Formula & System & Functional & Result \\
\hline
orthorhombic PdS$_{2}$ & - & LDA & DOS near E$_{F}$ (about ±0.4 eV) 0.187 states/eV per atom \\
Zr3RuW2Si3 & (010) film, about 12 Å thick ({10-10} on the underlying hexagonal axes) & HSE06 & calculated energy gap 0.0 eV \\